{"compound": "Cs₂HgGeF₆", "space_group": "Fm3̄m", "method": "r2SCAN", "shear modulus [GPa]": 6, "modulus of elasticity in tension [GPa]": 16}
{"compound": "Y5Ir6Ga6", "space_group": "Im-3m", "system": "no spin", "method": "r2SCAN", "shear modulus [GPa]": 42, "modulus of elasticity in tension [GPa]": 113}
{"compound": "Ba₃Tb₂O₅I₂", "space_group": "I4/mmm", "method": "r2SCAN+rVV10", "shear modulus [GPa]": 30, "modulus of elasticity in tension [GPa]": 75}
{"compound": "LiIrB", "space_group": "Fddd", "method": "PBE", "shear modulus [GPa]": 69, "modulus of elasticity in tension [GPa]": 183}
{"compound": "LaPd₃S₄", "space_group": "Pm3̄n", "method": "r2SCAN", "shear modulus [GPa]": 35, "modulus of elasticity in tension [GPa]": 95}
{"compound": "Ca₂Au₂Pb", "space_group": "P4/mbm", "method": "r2SCAN", "shear modulus [GPa]": 23, "modulus of elasticity in tension [GPa]": 61}
{"compound": "zirconium monoboride (ZrB)", "space_group": "Cmcm", "method": "r2SCAN", "shear modulus [GPa]": 130, "modulus of elasticity in tension [GPa]": 312}
{"compound": "Ba₂TaO₃(BO₃)", "space_group": "P2₁", "method": "r2SCAN", "shear modulus [GPa]": 42, "modulus of elasticity in tension [GPa]": 111}
{"compound": "ordered Ba₀.₅Sr₀.₅CeO₃", "space_group": "Pmn2₁", "method": "r2SCAN", "shear modulus [GPa]": 52, "modulus of elasticity in tension [GPa]": 136}
{"compound": "GdMn₂B₆", "space_group": "Immm", "method": "r2SCAN", "shear modulus [GPa]": 180, "modulus of elasticity in tension [GPa]": 416}
{"compound": "Ti₃Nb₃Sn₂", "space_group": "R32", "method": "PBE", "shear modulus [GPa]": 20, "modulus of elasticity in tension [GPa]": 58}
{"compound": "ordered inverse spinel Mg₂MnO₄", "method": "r2SCAN+U", "shear modulus [GPa]": 80, "modulus of elasticity in tension [GPa]": 207}
{"compound": "Cs₂LiCo(CN)₆", "space_group": "Fm3̄m", "system": "NM calculation", "method": "r2SCAN+rVV10", "shear modulus [GPa]": 9.5, "modulus of elasticity in tension [GPa]": 26}
{"compound": "WMoNi2Si2", "space_group": "Cmc21", "method": "r2SCAN", "shear modulus [GPa]": 151, "modulus of elasticity in tension [GPa]": 384}
{"compound": "Pt₂ZrF₈", "space_group": "I422", "method": "r2SCAN", "shear modulus [GPa]": 38, "modulus of elasticity in tension [GPa]": 95}
{"compound": "tetragonal PbVO₃", "method": "r2SCAN+U", "shear modulus [GPa]": 45, "modulus of elasticity in tension [GPa]": 109}